Computed values

According to transition-state theory on r2SCAN+rVV10, the reaction [C5H7O2]* + MoCp2H2 → H* + [C5H7O2]MoH(C5H5)2* (MoCp2H2 = bis(cyclopentadienyl)dihydridomolybdenum) at a full inhibitor layer of acetylacetone (enol) (bound by Hacac → C5H7O2* + ½ H2; 2.7 per nm²) on clean W(110) (A = 1.48 nm², P = 10 Pa) (remark: not checked against measurements; from a constrained structure, not a true saddle; the final products' energy is unknown; with estimated vibrations) has a log10 of the net rate per site in s⁻¹, ignoring competing reactions (150 °C) of -60.9, a log10 of the net rate per site in s⁻¹, ignoring competing reactions (250 °C) of -49.5 and a log10 of the net rate per site in s⁻¹, ignoring competing reactions (350 °C) of -41.6. According to transition-state theory on rev-vdW-DF2//r2SCAN+rVV10, the reaction Ru(chd)(CO)3 → Ru(chd)(CO)2* + CO* (Ru(chd)(CO)3 = tricarbonyl(1,3-cyclohexadiene)ruthenium) at a full inhibitor layer of 3-hexyne (bound by hexyne → C6H9* + ½ H2; 2.7 per nm²), less one molecule per cell, on clean Cu(111) (A = 1.48 nm², P = 10 Pa) (remark: not checked against measurements; the inhibitors move aside, over an unknown barrier; the product can fall back, so it assumes a further step that takes 1 s; with estimated vibrations) has a log10 of the net rate per site in s⁻¹, ignoring competing reactions (150 °C) of -5.7, a log10 of the net rate per site in s⁻¹, ignoring competing reactions (250 °C) of -7.4 and a log10 of the net rate per site in s⁻¹, ignoring competing reactions (350 °C) of -8.4. According to transition-state theory on ωB97M-V//r2SCAN+rVV10, the reaction [C6H6N]* + MoO2Cl2 → Cl* + [C6H6N]MoO2Cl at a full inhibitor layer of aniline (bound by aniline + NH2* → C6H6N* + NH3; 3.8 per nm²), less one molecule per cell, on aminated (001) facet of monoclinic HfO2 with bridge sites occupied by NH2 at 3.8 groups/nm² and OH at 3.8 groups/nm² (A = 1.06 nm², P = 10 Pa) (remark: not checked against measurements; in the adsorbed product the ligand only bridges to the surface; no saddle was found; the products lie above the transition state; the slab has a lower form; with estimated vibrations) has a log10 of the net rate per site in s⁻¹, ignoring competing reactions (250 °C) of -2.2, a log10 of the net rate per site in s⁻¹, ignoring competing reactions (400 °C) of 0.7 and a log10 of the net rate per site in s⁻¹, ignoring competing reactions (550 °C) of 1.5. At the transition-state theory on ωB97M-V//r2SCAN+rVV10 level, the reaction O-[C4H12NSi]* + Mo(NMe2)4 → O-Mo(NMe2)3* + [C4H12NSi]NMe2 (Mo(NMe2)4 = tetrakis(dimethylamido)molybdenum) at a full inhibitor layer of bis(dimethylamino)dimethylsilane (bound by SiMe2(NMe2)2 + H* → SiC4H12N* + C2H7N; 2.1 per nm²) on amorphous SiO2 surface with an OH density of 4.1 nm⁻² (A = 1.45 nm², P = 10 Pa) (remark: not checked against measurements; from a constrained structure, not a true saddle; its electronic state is in doubt; one patch of a glass that a learned potential made; the slab has a lower form; with estimated vibrations) shows a log10 of the net rate per site in s⁻¹, ignoring competing reactions (150 °C) of -29.3, a log10 of the net rate per site in s⁻¹, ignoring competing reactions (250 °C) of -24.7 and a log10 of the net rate per site in s⁻¹, ignoring competing reactions (350 °C) of -21.5. According to transition-state theory on rev-vdW-DF2//r2SCAN+rVV10, the reaction Ru(tmm)(CO)3 → Ru(tmm)(CO)3* (between the inhibitors; Ru(tmm)(CO)3 = tricarbonyl(trimethylenemethane)ruthenium) at a full inhibitor layer of (dimethylamino)dimethyl(octyl)silane (bound by SiMe2(nOct)(NMe2) → SiC12H28N* + ½ H2; 1.9 per nm²) on bare Ru(0001) (1.57 nm² cell, gas at 10 Pa) (remark: not checked against measurements; from a constrained structure, not a true saddle; the top may be a constrained point on the way into the layer; with estimated vibrations) has a log10 of the net rate per site in s⁻¹, ignoring competing reactions (150 °C) of 0.0, a log10 of the net rate per site in s⁻¹, ignoring competing reactions (250 °C) of -0.3 and a log10 of the net rate per site in s⁻¹, ignoring competing reactions (350 °C) of -0.5. At the transition-state theory on r2SCAN+rVV10 level, the reaction [C5H13O2Si]* + Mo(CO)6 → [C5H13O2Si]Mo(CO)5* + CO at a full inhibitor layer of trimethoxy(propyl)silane (bound by Si(nPr)(OMe)3 → SiC5H13O2* + CH2O* + ½ H2; 2.0 per nm²) on bare Mo(110) (1.54 nm² cell, gas at 10 Pa) (remark: not checked against measurements; from a constrained structure, not a true saddle; the top may be a constrained point on the way into the layer; with estimated vibrations) shows a log10 of the net rate per site in s⁻¹, ignoring competing reactions (150 °C) of -5.1 and a log10 of the net rate per site in s⁻¹, ignoring competing reactions (250 °C) of -4.9. At the transition-state theory on r2SCAN+rVV10 level, the reaction Ru(tmm)(CO)3 → Ru(tmm)(CO)2* + CO (Ru(tmm)(CO)3 = tricarbonyl(trimethylenemethane)ruthenium) at a full inhibitor layer of (dimethylamino)trimethylsilane (bound by SiMe3(NMe2) + H* → SiC3H9* + C2H7N; 2.8 per nm²) on OH-terminated wz-CoO(0001), 5.7 bridge-bonded OH per nm², a model for cobalt's native oxide (A = 1.40 nm², P = 10 Pa) (remark: not checked against measurements; from a constrained structure, not a true saddle; the final products' energy is unknown; with estimated vibrations) shows a log10 of the net rate per site in s⁻¹, ignoring competing reactions (150 °C) of -41.1, a log10 of the net rate per site in s⁻¹, ignoring competing reactions (250 °C) of -33.4 and a log10 of the net rate per site in s⁻¹, ignoring competing reactions (350 °C) of -28.1. At the transition-state theory on ωB97M-V//r2SCAN+rVV10 level, the reaction [C4H9O3P]H* + MoO2Cl2 → [C4H9O3P]MoO2Cl* + HCl at a full inhibitor layer of butylphosphonic acid (bound by BuPO3H2 + OH* → PC4H10O3* + H2O; 1.4 per nm²) on amorphous WO3 with 4.1 OH/nm² (model of the native oxide on W) (A = 1.46 nm², P = 10 Pa) (remark: not checked against measurements; one patch of a glass that a learned potential made; with estimated vibrations) shows a log10 of the net rate per site in s⁻¹, ignoring competing reactions (250 °C) of -0.1, a log10 of the net rate per site in s⁻¹, ignoring competing reactions (400 °C) of -0.3 and a log10 of the net rate per site in s⁻¹, ignoring competing reactions (550 °C) of -0.4. At the transition-state theory on rev-vdW-DF2//r2SCAN+rVV10 level, the reaction N-H* + MoCl5 → N-MoCl4* + HCl at a full inhibitor layer of phenol (bound by phenol → C6H5O* + H*; 1.7 per nm²), less one molecule per cell, on amorphous Si3N4 with surface densities of 4.3 NH2 and 4.3 NH per nm² (A = 1.16 nm², P = 10 Pa) (remark: not checked against measurements; its edge-sharing tetrahedra may be unusually reactive; its electronic state is in doubt; one patch of a glass that a learned potential made; the slab has a lower form; with estimated vibrations) shows a log10 of the net rate per site in s⁻¹, ignoring competing reactions (250 °C) of 4.0, a log10 of the net rate per site in s⁻¹, ignoring competing reactions (400 °C) of 3.1 and a log10 of the net rate per site in s⁻¹, ignoring competing reactions (550 °C) of 2.2. According to transition-state theory on rev-vdW-DF2//r2SCAN+rVV10, the reaction Ru(cymene)(C6H7)* + H2 → Ru(C6H7)(H2)* + cymene (with the co-reactant's H-H bond parted) on Cu2O(100) with 5.6 bridging OH per nm² (a model of copper's native oxide), carrying the product of Ru(cymene)(chd) → C16H21Ru* + H* (by C-H scission, and then H2O leaves to the gas, taking the surface's OH with it) (1.43 nm² cell, gas at 10 Pa) (remark: not checked against measurements; a lower path may exist; crowded by its periodic images; from a constrained structure, not a true saddle; the precursor's own reaction is doubtful; with estimated vibrations) has a log10 of the net rate per site in s⁻¹, ignoring competing reactions (150 °C) of -14.9, a log10 of the net rate per site in s⁻¹, ignoring competing reactions (250 °C) of -11.3, a log10 of the net rate per site in s⁻¹, ignoring competing reactions (350 °C) of -8.9 and a log10 of the net rate per site in s⁻¹, ignoring competing reactions (450 °C) of -7.1. At the transition-state theory on optB88-vdW//r2SCAN+rVV10 level, the reaction [C4H9S]* + Mo(CO)6 → [C4H9S]Mo(CO)5* + CO at a full inhibitor layer of butanethiol (bound by BuSH → C4H9S* + ½ H2; 5.6 per nm²) on clean TiN(100) (A = 1.78 nm², P = 10 Pa) (remark: not checked against measurements; from a constrained structure, not a true saddle; its electronic state is in doubt; the final products' energy is unknown; the reference layer relaxed to a lower form; with estimated vibrations) shows a log10 of the net rate per site in s⁻¹, ignoring competing reactions (150 °C) of -59.1, a log10 of the net rate per site in s⁻¹, ignoring competing reactions (250 °C) of -48.2 and a log10 of the net rate per site in s⁻¹, ignoring competing reactions (350 °C) of -40.7. At the transition-state theory on r2SCAN+rVV10 level, the reaction Si3H8 → SiH(SiH3)2* + H* on p(2×2) asymmetric-dimer structure of clean Si0.5Ge0.5(100) (A = 1.22 nm², P = 10 Pa) (remark: this method missed its lab check on sticking probabilities; a lower path may exist; one random arrangement of the alloy) shows a log10 of the net rate per site in s⁻¹, ignoring competing reactions (150 °C) of 4.4, a log10 of the net rate per site in s⁻¹, ignoring competing reactions (250 °C) of 3.9, a log10 of the net rate per site in s⁻¹, ignoring competing reactions (350 °C) of 3.2 and a log10 of the net rate per site in s⁻¹, ignoring competing reactions (450 °C) of 2.5. According to transition-state theory on ωB97M-V//r2SCAN+rVV10, the reaction Ru(C5H5)(CO)2* + H2 → RuH(C5H5)(CO)2* + H* (with that H on an atom that held the fragment, and then RuC7H6O2 leaves to the gas) on amorphous Ta2O5 with 4.7 OH per nm², carrying the product of O-H* + RuCpEt(CO)2 → O-Ru(C5H5)(CO)2* + C2H6 (1.27 nm² cell, gas at 10 Pa) (remark: not checked against measurements; an upper limit; one patch of a glass that a learned potential made; the slab has a lower form) has a log10 of the net rate per site in s⁻¹, ignoring competing reactions (150 °C) of -11.2, a log10 of the net rate per site in s⁻¹, ignoring competing reactions (250 °C) of -8.4, a log10 of the net rate per site in s⁻¹, ignoring competing reactions (350 °C) of -6.5 and a log10 of the net rate per site in s⁻¹, ignoring competing reactions (450 °C) of -5.1. According to transition-state theory on rev-vdW-DF2//r2SCAN+rVV10, the reaction C5H14NSi* → CH2* + C4H12NSi* at a full inhibitor layer of (dimethylamino)trimethylsilane (bound by SiMe3(NMe2) → SiC5H14N* + ½ H2; 0.9 per nm²) on bare Pnma-NiSi(010) (b < a, c) (cell footprint 1.13 nm²) (remark: r2SCAN+rVV10 missed its lab check on layers' densities and losses; faster ways of decomposing weren't searched; the product can fall back, so it assumes a further step that takes 1 s; the products may lie far above their lowest places; the slab has a lower form; with estimated vibrations) has a log10 of the net rate per site in s⁻¹, ignoring competing reactions (150 °C) of -10.9, a log10 of the net rate per site in s⁻¹, ignoring competing reactions (250 °C) of -8.8, a log10 of the net rate per site in s⁻¹, ignoring competing reactions (350 °C) of -7.4 and a log10 of the net rate per site in s⁻¹, ignoring competing reactions (450 °C) of -6.4.